Calculated properties

When KSbP2Se6 (space group P21) (wavelength: 355, thickness: 2000, diameter: 80, bias: 5, gap: HSE06, bands: semilocal) is calculated with HSE06, with r2SCAN's spin-orbit correction, the computed band gap in the photodiode is 2.36 eV.

We ran HSE06, with r2SCAN's spin-orbit correction on Ba6BiP3 (space group Pmn21) (wavelength: 355, thickness: 2000, diameter: 50, bias: 3, gap: HSE06, bands: hse06) and found that its computed band gap in the photodiode is 1.26 eV.

When Sb2O(SO4)2 (space group P41212) is calculated with HSE06, with r2SCAN's spin-orbit correction, the computed band gap in the photodiode is 5.52 eV.

We ran HSE06, with r2SCAN's spin-orbit correction on Tl2CeCu2S4 (space group C2/m) (wavelength: 850, thickness: 1500, diameter: 30, bias: 3, gap: HSE06, bands: hse06) and found that its computed band gap in the photodiode is 1.30 eV.

When Hg5Ga2S8 (space group I-4m2) is calculated with HSE06, with r2SCAN's spin-orbit correction, the computed band gap in the photodiode is 1.48 eV.

When Mg2ZnO3 (space group Immm) (wavelength: 193, thickness: 1200, diameter: 40, bias: 3, gap: HSE06, bands: semilocal) is calculated with HSE06, without spin-orbit coupling, the computed band gap in the photodiode is 4.76 eV.

When BiScO4 (space group P2/c) is calculated with HSE06, with r2SCAN's spin-orbit correction, the computed band gap in the photodiode is 2.60 eV.

We ran HSE06, with r2SCAN's spin-orbit correction on SrYAgS3 (space group Cmcm) (wavelength: 980, thickness: 1000, diameter: 20, bias: 1, gap: HSE06, bands: hse06) and found that its computed band gap in the photodiode is 2.65 eV.

We ran HSE06, with r2SCAN's spin-orbit correction on Rb2S2 (space group P-62m) and found that its computed band gap in the photodiode is 2.65 eV.

When AsIO5 (space group C2/c) (wavelength: 248, thickness: 2000, diameter: 80, bias: 5, gap: HSE06, bands: semilocal) is calculated with HSE06, with r2SCAN's spin-orbit correction, the computed band gap in the photodiode is 3.04 eV.

We ran HSE06, with r2SCAN's spin-orbit correction on NaInP2Se6 (space group P-31c) (wavelength: 213, thickness: 1000, diameter: 30, bias: 2, gap: HSE06, bands: semilocal) and found that its computed band gap in the photodiode is 2.03 eV.

We ran HSE06, with r2SCAN's spin-orbit correction on orthorhombic Sb2Se3 (space group Pnma) and found that its computed band gap in the photodiode is 1.32 eV.

When MgGeAs2 (space group I-42d) is calculated with HSE06, with r2SCAN's spin-orbit correction, the computed band gap in the photodiode is 1.46 eV.

When thortveitite (Sc2Si2O7) is calculated with HSE06, without spin-orbit coupling, the computed band gap in the photodiode is 6.39 eV.

We ran HSE06, without spin-orbit coupling on Mg7Al22O40 (space group Cm) and found that its computed band gap in the photodiode is 5.60 eV.

When B (space group Pnnm) is calculated with HSE06, without spin-orbit coupling, the computed band gap in the photodiode is 2.21 eV.

When Ba7SiN6 (space group Pbcn) is calculated with HSE06, with r2SCAN's spin-orbit correction, the computed band gap in the photodiode is 1.87 eV.

We ran HSE06, with r2SCAN's spin-orbit correction on AgCu2PS4 (space group Pmn21) and found that its computed band gap in the photodiode is 2.42 eV.

When InSb3S6 (space group R3m) is calculated with HSE06, with r2SCAN's spin-orbit correction, the computed band gap in the photodiode is 0.89 eV.

We ran HSE06, with r2SCAN's spin-orbit correction on SrYCuS3 (space group Pnma) (wavelength: 220, thickness: 2000, diameter: 50, bias: 3, gap: HSE06, bands: semilocal) and found that its computed band gap in the photodiode is 2.23 eV.

We ran HSE06, with r2SCAN's spin-orbit correction on anti-PbCl2-type Cs2Se and found that its computed band gap in the photodiode is 2.87 eV.

When HgAu3I3 (space group C2/m) is calculated with HSE06, with r2SCAN's spin-orbit correction, the computed band gap in the photodiode is 0.87 eV.

When α-B2O3 (wavelength: 248, thickness: 2000, diameter: 50, bias: 3, gap: HSE06, bands: semilocal, hole mobility: 0.31) is calculated with HSE06, without spin-orbit coupling (remark: with an input set by hand), the computed band gap in the photodiode is 8.46 eV.

We ran HSE06, with r2SCAN's spin-orbit correction on TlSb3S5 (space group P21/c) and found that its computed band gap in the photodiode is 2.06 eV.